{"compound": "dissociation of adsorbed Rh(CH2CHCH2)(CO)2 into adsorbed Rh(CH2CHCH)(CO)2 and H on NH-precovered Rh(111) (6.0 NH per nm²)", "system": "1.01 nm² of surface per periodic cell", "method": "rev-vdW-DF2", "remark": "the layer rearranges into a higher form than its reference, and a lower one may exist", "transition-state C–H bond length for the bond being broken [Å]": 1.66, "abs(ν_imag) at the TS, rigid slab [cm-1]": 566, "q_Bader(ads) at the TS [e]": -0.41, "zero-point energy correction to the forward activation energy [eV]": -0.14}
{"compound": "dissociation of adsorbed (CH3)2NNH2 into adsorbed CH3N(CH2)NH2 and H on PF3-precovered Ir(111) (2.9 PF3 per nm²)", "system": "1.03 nm² of surface per periodic cell", "method": "rev-vdW-DF2", "transition-state C–H bond length for the bond being broken [Å]": 1.43, "abs(ν_imag) at the TS, rigid slab [cm-1]": 817, "q_Bader(ads) at the TS [e]": 0.33, "zero-point energy correction to the forward activation energy [eV]": -0.14}
{"compound": "reaction Pt(CH3)3(Cp)* → Pt(cyclo[CCHCHCHCH])(CH3)3* + H* on Pt(111)", "method": "rev-vdW-DF2", "remark": "the barrier may be too low, as DFT didn't follow the whole path", "transition-state C–H bond length for the bond being broken [Å]": 1.51, "abs(ν_imag) at the TS, rigid slab [cm-1]": 786, "q_Bader(ads) at the TS [e]": 0.29, "zero-point energy correction to the forward activation energy [eV]": -0.14}
{"compound": "reaction Ru(acac)2(CO)2* + O* → Ru(CH3C(O)CHC(CH2)O)(acac)(CO)2* + OH* on Ru(0001) precovered with 5.0 O per nm²", "system": "1.59 nm² cell, acac: acetylacetonate", "method": "rev-vdW-DF2", "transition-state C–H bond length for the bond being broken [Å]": 1.43, "length of the forming H-O bond in the transition state [Å]": 1.18, "abs(ν_imag) at the TS, rigid slab [cm-1]": 1131, "q_Bader(ads) at the TS [e]": -1.28, "zero-point energy correction to the forward activation energy [eV]": -0.12}
{"compound": "decomposition of Ni(CH2CHCH2)2* to Ni(CH2CHCH2)(CH2CHCH)* + H* over Al/Ni-terminated NiAl(110) in the presence of coadsorbed CH3CH(CH2)CH3 (2.1 nm⁻²)", "system": "0.94 nm² of surface per periodic cell", "method": "rev-vdW-DF2", "transition-state C–H bond length for the bond being broken [Å]": 1.72, "abs(ν_imag) at the TS, rigid slab [cm-1]": 800, "q_Bader(ads) at the TS [e]": -1.12, "zero-point energy correction to the forward activation energy [eV]": -0.14}
{"compound": "reaction Co(acac)2* → Co(CH3C(O)CHC(CH2)O)(acac)* + H* on Si-terminated CoSi2(111) precovered with 6.1 Co per nm²", "system": "1.49 nm² cell, acac: acetylacetonate", "method": "rev-vdW-DF2", "transition-state C–H bond length for the bond being broken [Å]": 1.50, "abs(ν_imag) at the TS, rigid slab [cm-1]": 717, "q_Bader(ads) at the TS [e]": -0.83, "zero-point energy correction to the forward activation energy [eV]": -0.14}